First-principles data

HSE06-D3(BJ)//r2SCAN+rVV10 predicts that the reaction N-H* + SiH3Me → N-SiH2Me* + H2 (first ligand exchange) on β-Si3N4(0001) with 6.0 NH2 and 6.0 NH per nm² (1.50 nm² cell) (remark: r2SCAN+rVV10 missed its lab check on barriers) has an E<sub>a</sub> (from the adsorbed state) of 1.43 eV, a ΔE<sub>TS</sub> (vs. separated reactants) of 1.07 eV, a reverse activation energy relative to the adsorbed products of 1.82 eV and an overall activation energy (maximum energy increase from any state to any later state, including desorption) of 1.43 eV. HSE06-D3(BJ)//r2SCAN+rVV10 predicts that the reaction O-H* + SnMe(NMe2)3 → O-Sn(NMe2)3* + CH4 (first ligand exchange) on (101) surface of α-cristobalite SiO<sub>2</sub> with 4.9 Q³ silanols per nm² (1.63 nm² cell) (remark: r2SCAN+rVV10 missed its lab check on barriers; a barrierless path may exist) has an E<sub>a</sub> (from the adsorbed state) of 1.60 eV, a ΔE<sub>TS</sub> (vs. separated reactants) of 0.18 eV and a reverse activation energy relative to the adsorbed products of 2.02 eV. HSE06-D3(BJ)//r2SCAN+rVV10 with a ωB97M-V cluster correction predicts that the reaction SiF4(g) → SiF3* + F* (dissociative adsorption) at the two atoms of one dimer (bare Ge and bare Ge) on otherwise H-covered Ge(001) with a (2×1) reconstruction (2.56 nm² cell) (remark: r2SCAN+rVV10 missed its lab check on barriers) has an activation barrier from the adsorbed state of 0.64 eV, an energy of the transition state above the separated reactants of 0.33 eV, a reverse barrier of 1.05 eV and a maximum uphill energy along the reaction pathway, from any state to any later one of 0.64 eV. RPBE//r2SCAN+rVV10 gives the reaction O-H* + O-SiH3* → (O)2SiH2* + H2 (later ligand exchange; following O-H* + SiH3(NiPr2) → O-SiH3* + HNiPr2; the grafted Si is bonded to two O of the surface) on hydroxylated monoclinic-phase HfO<sub>2</sub>(-111) at 2.3 terminal plus 2.3 bridging OH per nm² (1.31 nm² cell) (remark: r2SCAN+rVV10 missed its lab check on barriers; a higher saddle may lie on the way; the saddle covers only a later part of the step) an E<sub>a</sub> of 0.06 eV. RPBE//r2SCAN+rVV10 gives the etch step (*Si)SiF3 + Cl(g) → *Si• + SiClF3(g) (Cl• breaking the last Si-Si back bond; once the site has reacted with 2 F2) on Si(110), with one F on each top Si atom (1.25 nm² cell) (remark: r2SCAN+rVV10 missed its lab check on barriers; a barrierless path may exist; semilocal DFT tends to lower or remove radicals' barriers) an intrinsic activation energy (relative to the adsorbed reactant) of 0.33 eV, a reverse activation energy from the adsorbed products of 4.41 eV and an overall energy barrier, desorption included (largest energy rise from any state to any later state) of 0.33 eV. rev-vdW-DF2//r2SCAN+rVV10 predicts that the etch step NF3(g) → 2 F (each on 1 Zr) + F (on 2 Zr) + N (on 1 O), which forms NO, with the surface's Zr-O and Zr-O parted, where the NO is held as a cation (NF3 breaking its N-F bond) on pristine monoclinic ZrO<sub>2</sub>(-111) (1.33 nm² cell) (remark: not checked against measurements) has an intrinsic activation energy (relative to the adsorbed reactant) of 0.17 eV, a ΔE<sub>TS</sub> (relative to the separated reactants) of -0.16 eV, a reverse barrier of 4.97 eV and an effective activation energy E<sub>a</sub>,eff (largest uphill climb from any state to a later one) of 0.17 eV. rev-vdW-DF2//r2SCAN+rVV10 predicts that the reaction H2(g) + C2H5* → H* + C2H6(g) (exchange with a surface group; the molecule's H atom bonds to the surface group's C atom, and the rest of the molecule stays on the surface) at a surface Ga atom on otherwise clean GaN(10-10) (a neighbouring N bears H, 1.32 nm² cell) (remark: not checked against measurements) has an activation barrier from the adsorbed state of 1.16 eV, an energy of the transition state above the separated reactants of 1.05 eV, a reverse activation energy from the adsorbed products of 0.98 eV and an overall activation energy, largest rise from any state to a later one, with desorption included of 1.16 eV. r2SCAN+rVV10 gives the reaction AsH2C(CH3)3(g) + CH3* → AsHC(CH3)3* + CH4(g) (exchange with a surface group; the molecule's H atom bonds to the surface group's C atom, and the rest of the molecule stays on the surface) at a surface Ga atom on otherwise clean 2×2-reconstructed GaAs(111)A (a neighbouring As bears H, 1.66 nm² cell) (remark: not checked against measurements) an activation barrier from the adsorbed state of 1.11 eV, an energy of the transition state above the separated reactants of 0.20 eV and a reverse activation energy from the adsorbed products of 1.41 eV. HSE06-D3(BJ)//r2SCAN+rVV10 predicts that the etch step PF3(g) → F (on 3 Sr and 1 Ti) + PF2 (on 1 O and 2 Sr), with the surface's Ti-O, Sr-O and Sr-O parted (PF3 breaking its P-F bond) on tetragonal SrTiO<sub>3</sub>(001) exposing a bare SrO surface plane (1.21 nm² cell) (remark: not checked against measurements; the path starts from an adduct; the saddle covers only a later part of the step; the saddle may be that of another motion) has an activation barrier relative to the initial state of 0.04 eV, a ΔE<sub>TS</sub> (relative to the separated reactants) of -2.84 eV and an effective activation energy E<sub>a</sub>,eff (largest uphill climb from any state to a later one) of 0.04 eV. HSE06-D3(BJ)//r2SCAN+rVV10 gives the reaction O-H* + InEt2(hmds) → O-InEt2* + SiMe3(NHSiMe3) (first ligand exchange; hmds = bis(trimethylsilyl)amido) on hydroxylated bixbyite In<sub>2</sub>O<sub>3</sub>(111) surface with a bridging OH density of 3.4 nm⁻² (1.78 nm² cell) (remark: r2SCAN+rVV10 missed its lab check on barriers) an activation barrier from the adsorbed state of 0.29 eV, an energy of the transition state above the separated reactants of -1.95 eV and a reverse activation energy from the adsorbed products of 0.14 eV. HSE06-D3(BJ)//r2SCAN+rVV10 gives the ligand transfer F* + HI → I* + HF, which hands I to a top Al atom (originally bonded to 2 O and 2 F) on amorphous Al2O3 with 7.2 F per nm² (1.11 nm² cell) (remark: r2SCAN+rVV10 missed its lab check on barriers; a lower path may exist; one patch of a glass that a learned potential made; the barrier may be largely the molecule's release from another site; the surface is metastable, as it has a lower form) an intrinsic activation energy (relative to the adsorbed reactant) of 0.90 eV, a ΔE<sub>TS</sub> (relative to the separated reactants) of 0.24 eV, a reverse activation energy from the adsorbed products of 0.25 eV and an overall energy barrier, desorption included (largest energy rise from any state to any later state) of 0.90 eV. r2SCAN+rVV10 gives the reaction PH* → P* + H* (decomposition of an adsorbed fragment; the group's H moves to a surface Si atom that is two bonds from its site) bridging the two atoms of one dimer (Si and Si) on otherwise clean Si<sub>0.5</sub>Ge<sub>0.5</sub>(001)-(2×1) coherently strained to Si (−2.0% strain) (2.36 nm² cell) (remark: this method missed its lab check on barriers; one random arrangement of the alloy) an E<sub>a</sub> of 0.83 eV and a reverse barrier of 0.80 eV. RPBE//r2SCAN+rVV10 gives the ligand transfer Cl* + HCOOH → HCOO* + HCl, which hands HCOO to the added Co atom (originally bonded to 4 Cl) on CoCl<sub>2</sub>(10-14) plus one CoCl<sub>2</sub> unit (1.49 nm² cell) (remark: r2SCAN+rVV10 missed its lab check on barriers; a lower path may exist; the saddle may be that of another motion) an intrinsic activation energy (relative to the adsorbed reactant) of 1.13 eV, a ΔE<sub>TS</sub> (relative to the separated reactants) of 0.50 eV, an E<sub>a</sub>,rev (from an intermediate) of 0.26 eV and an overall energy barrier, desorption included (largest energy rise from any state to any later state) of 1.15 eV. rev-vdW-DF2//r2SCAN+rVV10 predicts that the reaction H2(g) + Cl* → H* + HCl(g) (exchange with a surface group; the molecule's H atom bonds to the surface group's Cl atom, and the rest of the molecule stays on the surface) at a surface In atom on H-terminated InN(0001) apart from the reaction site (H on three top atoms in four, a neighbouring In bears H, 1.30 nm² cell) (remark: not checked against measurements; no saddle was found) has an activation barrier from the adsorbed state of 1.45 eV. r2SCAN+rVV10 predicts that the reaction Si-H* + ZnEt2 → Si-ZnEt* + C2H6 (ligand exchange on a hydrogen-ended surface) on 4H-SiC(0001), with one H on each top Si atom (0.98 nm² cell) (remark: not checked against measurements; on the hexagonally stacked one of this polytype's two terraces) has an E<sub>a</sub> (from the adsorbed state) of 1.64 eV, a ΔE<sub>TS</sub> (vs. separated reactants) of 1.25 eV, a reverse activation energy relative to the adsorbed products of 2.30 eV and an overall activation energy (maximum energy increase from any state to any later state, including desorption) of 1.64 eV. rev-vdW-DF2//r2SCAN+rVV10 predicts that the reaction Zr(NMe2)4 → Zr(NMe2)3* + NMe2* (dissociative adsorption) on bare wurtzite ZnO(10-10) (1.34 nm² cell) (remark: r2SCAN+rVV10 missed its lab check on barriers; a higher saddle may lie on the way; crowded by its periodic images; the saddle covers only a later part of the step) has an activation barrier from the adsorbed state of 0.16 eV and an energy of the transition state above the separated reactants of -3.32 eV.